First-principles data

With r2SCAN+rVV10, we obtain for Rb2Pu2HfSe6 (space group C2/m, #12) a hole effective mass along a of 0.29 m_0, an effective mass of holes in the b direction of 0.98 m_0 and an effective hole mass along the ab-plane normal of 27 m_0.
Calculations on K2Mg2PoO6 (space group C2/m, #12) with DFT (r2SCAN) yield an average Bader volume of K of 18.6 Å³, an average Bader volume of Mg of 4.8 Å³, an average Bader volume of Po of 11.9 Å³ and an average Bader volume of O of 16.3 Å³.
With r2SCAN shifted to the HSE06 gap, we obtain for RbTc2F11 (space group Ibam) a computed E_onset − Eg of 0.01 eV, an E_onset (direct absorption, α = 10/μm) of 2.38 eV, an optical absorption coefficient for vertical transitions at a wavelength of 589 nm of 0.00 per μm and an ideal solar cell efficiency η (thickness L = 0.5 μm, direct absorption) of 3.7 %.
With r2SCAN+rVV10, we obtain for γ-InSe a B/G ratio of 1.82, a longitudinal sound velocity vL of 2.98 km/s, a transverse speed of sound of 1.68 km/s, an average speed of sound of 1.87 km/s, a ΘD of 180 K and a minimum phonon thermal conductivity of 0.37 W/m·K. Experimentally, InSe (hexagonal) has a Debye temperature of 190 K.